First-principles data

| compound | space group | theory | result |
|---|---|---|---|
| TlPaO4 | P4/nbm | DFT-PBEsol | cell volume per atom 13 Å³/atom |
| Ta2Pt2GaAl | P-4m2 | HSE06 with spin-orbit coupling | HSE06 VBM valley splitting 394 meV; HSE06 lowest direct band gap minus fundamental band gap, both including spin–orbit coupling 0.03 eV |
| SrCaInN | Cmcm | DFT-PBEsol | total magnetic moment per atom 0.0 Bohr magnetons per atom |
| BaI3Br3 | Fmm2 | r²SCAN+rVV10 | total magnetic moment per atom 0.0 Bohr magnetons per atom |
| CaNiN | P42/mmc | phonons alone in PBEsol, at 300 K | electron mean free path at room temperature 31.9 nm |
| TiFeP | Pnma | DFT-r2SCAN | cell volume per atom 13 Å³/atom |
| K2GeO3 | Cmc21 | DFT-r2SCAN | DOS effective mass of electrons m_de 0.473 m0; smallest principal value of the conduction-band effective mass tensor 0.461 m0; maximum directional electron effective mass 0.499 m0; minimum direct CB1–CB2 splitting near the CBM 2.89 eV; valence-band DOS effective mass 14.10 m0; hole effective mass in the lightest direction 15.093 m0 |
| LiScSn2 | P4/mmm | DFT-r2SCAN | ΔH_f -0.5 eV atom⁻¹ |